| crystal | space group | case | theory | remark | result |
|---|---|---|---|---|---|
| Fr4HgP2 | R-3m | - | r²SCAN | - | elastic constant C13 7.12 GPa; elastic constant C33 29.81 GPa; elastic constant C44 4.53 GPa; Poisson's ratio (Hill average) 0.311; longitudinal speed of sound in a polycrystal 1.939 km/s; transverse speed of sound in a polycrystal 1.015 km/s |
| ScIrFeB2 | I-4m2 | - | r²SCAN | - | elastic constant C13 126.6 GPa; elastic constant C33 376.2 GPa; elastic constant C44 131.2 GPa; largest spin moment on one atom 2.319 μB; Poisson's ratio (Hill average) 0.279; longitudinal speed of sound in a polycrystal 6.431 km/s |
| Co4AgAl5 | P4/mmm | - | r²SCAN | - | elastic constant C13 123.8 GPa; elastic constant C33 203.8 GPa; elastic constant C44 108.1 GPa; largest spin moment on one atom 0.618 μB; Poisson's ratio (Hill average) 0.262; longitudinal speed of sound in a polycrystal 6.499 km/s |
| RaMgAsH | P3m1 | - | GGA-PBEsol | - | elastic constant C13 23.75 GPa; elastic constant C33 42.25 GPa; elastic constant C44 32.74 GPa; Poisson's ratio (Hill average) 0.232; longitudinal speed of sound in a polycrystal 3.588 km/s; transverse speed of sound in a polycrystal 2.120 km/s |
| MnCrP2 | P6_3/mmc | - | GGA-PBEsol | - | elastic constant C13 151.8 GPa; elastic constant C33 381.5 GPa; elastic constant C44 201.3 GPa; largest spin moment on one atom 1.261 μB; Poisson's ratio (Hill average) 0.235; longitudinal speed of sound in a polycrystal 7.575 km/s |
| GaAl3P3Bi | R3m | - | HISS+SOC | - | elastic constant C13 41.22 GPa; elastic constant C33 160.6 GPa; elastic constant C44 42.65 GPa; Poisson's ratio (Hill average) 0.253; longitudinal speed of sound in a polycrystal 5.879 km/s; transverse speed of sound in a polycrystal 3.379 km/s |
| SrAl2PtO6 | R-3 | - | GGA-PBEsol | - | elastic constant C13 47.33 GPa; elastic constant C33 184.7 GPa; elastic constant C44 29.63 GPa; median energy of the optical transitions 7.598 eV; Poisson's ratio (Hill average) 0.285; longitudinal speed of sound in a polycrystal 5.990 km/s |
| chromium diphosphide | P6_3/mmc | - | r²SCAN | - | elastic constant C13 91.13 GPa; elastic constant C33 482.0 GPa; elastic constant C44 103.9 GPa; Poisson's ratio (Hill average) 0.282; longitudinal speed of sound in a polycrystal 7.593 km/s; transverse speed of sound in a polycrystal 4.184 km/s |
| MoFe2Ni5 | I4/mmm | - | r²SCAN | doubtful | elastic constant C13 170.4 GPa; elastic constant C33 307.9 GPa; elastic constant C44 123.3 GPa; largest spin moment on one atom 2.828 μB; Poisson's ratio (Hill average) 0.318; longitudinal speed of sound in a polycrystal 5.999 km/s |
| SrSnTi2O6 | R3 | lattice parameters set to SrSnHf2O6 values | GGA-PBEsol | - | elastic constant C13 18.64 GPa; elastic constant C33 14.21 GPa; elastic constant C44 23.59 GPa; Poisson's ratio (Hill average) 0.215; longitudinal speed of sound in a polycrystal 3.710 km/s; transverse speed of sound in a polycrystal 2.234 km/s |
| CdZn3S3Se | P3m1 | - | GGA-PBEsol | - | elastic constant C13 44.40 GPa; elastic constant C33 132.1 GPa; elastic constant C44 21.91 GPa; Poisson's ratio (Hill average) 0.327; longitudinal speed of sound in a polycrystal 4.702 km/s; transverse speed of sound in a polycrystal 2.384 km/s |
| CrPt4NiP | P4/mmm | - | GGA-PBEsol | - | elastic constant C13 183.8 GPa; elastic constant C33 318.7 GPa; elastic constant C44 74.32 GPa; largest spin moment on one atom 2.724 μB; Poisson's ratio (Hill average) 0.350; longitudinal speed of sound in a polycrystal 4.711 km/s |